Computed values

Task: estimate the ωB97X-D3(BJ) result for the reactant complex of the gas-phase addition MoO2(acac)2 + SiH2Cl2 → MoO(SiH2ClO)(acac)2Cl (singlet; acac: acetylacetonate).
Answer: Si-Cl distance (bond that the reaction breaks) 2.05 Å, Si-Cl Mayer bond order (bond that the reaction breaks) 1.11, Mo-Cl distance (bond that the reaction forms) 4.15 Å, Mo-Cl Mayer bond order (bond that the reaction forms) 0.00, Si-O distance (bond that the reaction forms) 2.79 Å and Si-O Mayer bond order (bond that the reaction forms) 0.06

Q: What does ωB97X-D3(BJ) give for the exit-channel complex of the gas-phase YCl3 + SiH2I2 → YCl2I + SiH2ClI ligand exchange (total electron spin 0)?
A: The Si-Cl distance (bond that the reaction forms) is 2.07 Å and the Si-Cl Mayer bond order (bond that the reaction forms) is 1.06.

Q: What does ωB97X-D3(BJ) give for the protonolysis reaction SiCl4(g) + HBr(g) → SiBrCl3(g) + HCl(g)?
A: The Si-Cl distance (reacting bond in the first reactant) is 2.02 Å, the Si-Cl Mayer bond order (reacting bond in the first reactant) is 1.25, the Hirshfeld charge on the Si in the first reactant is 0.34 e, the H-Br distance (reacting bond in the second reactant) is 1.42 Å and the H-Br Mayer bond order (reacting bond in the second reactant) is 0.99.

Q: What does ωB97X-D3(BJ) give for the association complex formed by YCl3 and SiH(CH3)3 in the gas phase before they exchange ligands to yield YHCl2 and SiCl(CH3)3 (total electron spin 0)?
A: The Si-Cl distance (bond that the reaction forms) is 3.82 Å and the Si-Cl Mayer bond order (bond that the reaction forms) is 0.00.

Q: What does ωB97X-D3(BJ) give for the association complex formed by WH2Cl3 and SiH4 in the gas phase before they exchange ligands to yield WH3Cl2 and SiH3Cl (multiplicity = 2)?
A: The Si-Cl distance (bond that the reaction forms) is 3.19 Å and the Si-Cl Mayer bond order (bond that the reaction forms) is 0.06.

Q: What does ωB97X-D3(BJ) give for the reactant adduct in the vapor-phase protolysis step SiCl3OH + H2O → SiCl2(OH)2 + HCl (total electron spin 0)?
A: The Si-Cl distance (bond that the reaction breaks) is 2.04 Å, the Si-Cl Mayer bond order (bond that the reaction breaks) is 1.18, the H-O distance (bond that the reaction breaks) is 0.97 Å, the H-O Mayer bond order (bond that the reaction breaks) is 0.98, the Si-O distance (bond that the reaction forms) is 3.40 Å and the Si-O Mayer bond order (bond that the reaction forms) is 0.05.

Task: estimate the ωB97X-D3(BJ) result for the transition state of the gas-phase oxidative addition Rh(Me-amd)(CO)2 + SiH2Cl2 → Rh(Me-amd)(SiH2Cl)Cl(CO)2 (singlet path; Me-amd: N,N'-dimethylacetamidinate).
Answer: Si-Cl distance (breaking bond) 2.22 Å, Si-Cl Mayer bond order (breaking bond) 0.78, Rh-Si distance (forming bond) 2.53 Å, Rh-Si Mayer bond order (forming bond) 0.55, Rh-Cl distance (forming bond) 2.58 Å and Rh-Cl Mayer bond order (forming bond) 0.41

Task: estimate the ωB97X-D3(BJ) result for the homogeneous gas reaction in which CrO2Cl2 and SiH2Cl2 swap ligands to yield CrH(O)2Cl and SiHCl3.
Answer: Si-Cl distance (new bond in the second product) 2.03 Å, Si-Cl Mayer bond order (new bond in the second product) 1.22 and Hirshfeld charge on the Si in the second product 0.35 e

Q: What does ωB97X-D3(BJ) give for the product complex of the gas-phase ligand exchange TiHCpCl2 + SiH4 → TiH2CpCl + SiH3Cl (total electron spin 0)?
A: The Si-Cl distance (bond that the reaction forms) is 2.11 Å and the Si-Cl Mayer bond order (bond that the reaction forms) is 1.05.

Task: estimate the ωB97X-D3(BJ) result for the saddle point for the gas-phase SiCl3I + HI → SiCl2I2 + HCl protonolysis reaction (singlet PES).
Answer: Si-Cl distance (breaking bond) 2.32 Å, Si-Cl Mayer bond order (breaking bond) 0.70, H-I distance (breaking bond) 2.03 Å, H-I Mayer bond order (breaking bond) 0.34, Si-I distance (forming bond) 2.74 Å and Si-I Mayer bond order (forming bond) 0.71

Q: What does ωB97X-D3(BJ) give for the protonolysis reaction SiCl2(OCH3)2(g) + CH3OH(g) → SiCl(OCH3)3(g) + HCl(g)?
A: The Si-Cl distance (reacting bond in the first reactant) is 2.04 Å, the Si-Cl Mayer bond order (reacting bond in the first reactant) is 1.17, the Hirshfeld charge on the Si in the first reactant is 0.46 e, the H-O distance (reacting bond in the second reactant) is 0.96 Å and the H-O Mayer bond order (reacting bond in the second reactant) is 0.98.

Q: What does ωB97X-D3(BJ) give for the reactant adduct in the vapor-phase protolysis step SiHCl2OH + H2O → SiHCl(OH)2 + HCl (total electron spin 0)?
A: The Si-Cl distance (bond that the reaction breaks) is 2.05 Å, the Si-Cl Mayer bond order (bond that the reaction breaks) is 1.14, the H-O distance (bond that the reaction breaks) is 0.97 Å, the H-O Mayer bond order (bond that the reaction breaks) is 0.98, the Si-O distance (bond that the reaction forms) is 3.39 Å and the Si-O Mayer bond order (bond that the reaction forms) is 0.05.